Computed values

compound, system, method, remark, result
adsorbate-free monoclinic ZrO2(-111) surface, "ordered monolayer of the phosphonic acid C10H6F17O3P (R-PO(OH)2 → RPO3H* + H*, R = 1H,1H,2H,2H-perfluorodecyl, H* on a surface anion), grafting density 3.38 molecules/nm², 3 per simulation cell", rev-vdW-DF2, "protons moved, so the layer isn't quite the equation's product", n(gauche) for the tail bonds 0 per cell; average number of bonds formed with the substrate 2 per molecule; bond length ⟨r(O_mol–Zr_surf)⟩ 2.19 Å
an isolated pair of neutral Na and Cl atoms, "lowest electronic state found, relative to the separate atoms", scalar-relativistic PBE0, not checked against measurements, two-body interaction energy at 0.9 Å separation 68.14 eV; two-body interaction energy at 1 Å separation 46.16 eV; two-body interaction energy at 1.1 Å separation 32.25 eV; two-body interaction energy at 1.2 Å separation 22.63 eV; two-body interaction energy at 1.3 Å separation 15.36 eV; two-body interaction energy at 1.4 Å separation 9.679 eV
"Gd–Si co-doped polar o-phase ZrO2 (Pca2_1) with Gd on 6.25% and Si on 3.12% of cation sites, compensated by vacancies on 1.56% of O sites", "0 GPa, Zr29Gd2SiO63 quasirandom supercell, single configuration", r2SCAN+rVV10, not checked against measurements, bulk modulus K (VRH) 202 GPa; modulus of rigidity (Hill average) 88 GPa
O vacancy near the interface of HfO2 on SiO2 on Si(001), "0.3 Å into the Si from interface 1, the upper (001) face of Si against SiO2, total charge 0, reaction: among the atoms of Si-Si + HCl, a step that breaks Si-Si, Hf-Cl and O-H and forms Si-H, Si-Cl and Si-H", HSE06 hybrid DFT, one path at one site in one model; an end point may not be fully relaxed; the path dips below its end; not checked against measurements, energy of reaction (final minus initial state) 1.12 eV
amorphous indium gallium oxide with an atomic In:Ga ratio of 1:5, "Ga atom (bonded to 5 O at 1.87 to 1.99 Å), sample 2, generated by quenching, no defect introduced", LAK on r2SCAN geometries, such values missed their lab check; a learned potential made the glass, quadrupole interaction constant C_Q of the ⁷¹Ga nucleus 16.7 MHz
adsorbate-free TiN(100), "ordered monolayer of the carboxylic acid C13H10O2 (R-COOH → RCOO* + ½ H2, R = biphenyl-4-yl), grafting density 3.74 molecules/nm², 1 per simulation cell", optB88-vdW on rev-vdW-DF2 geometries, not checked against measurements; noisy by about 0.05 eV, Φ_bare 3.20 eV
surface reaction SiCl2N(CH3)2(a) → SiClN(CH3)2(a) + Cl(a) over PtSi(011), -, non-spin-polarized r2SCAN+rVV10//rev-vdW-DF2, the same calculation in rev-vdW-DF2 missed its lab check; these minima needn't be the lowest, forward energy barrier measured from the nearest reactant-side minimum along the reaction path 0.549 eV; ETS − E(local minimum just after the TS) 0.847 eV
CH2_ads on tungsten (110), -, optB88-vdW//rev-vdW-DF2, the same calculation in rev-vdW-DF2 missed its lab check, ΔE_form (ref. CH4(g) and H2(g)) 0.13 eV